Computed values

Within PBE, a wolframite-type MnMoO4(001) slab (t_film = 5.0 Å) (remark: not the ground state) is found to have a magnetic moment per atom of 0.83 Bohr magnetons per atom.